When YCo3NiB (yttrium cobalt nickel boride) (space group No. 191) is calculated with TPSS, the N(E) within ~0.4 eV of E_F is 1.084 states/eV per atom.

We ran PET-MAD-S 1.6 (machine-learned potential) on ordered SrHf0.5Zr0.5O3 (space group No. 123) and found that its G_H is 99.32 GPa, its E_VRH is 247.5 GPa, its elastic constant C11 is 287.7 GPa, its elastic constant C12 is 128.8 GPa, its elastic constant C13 is 70.41 GPa and its elastic constant C33 is 346.8 GPa.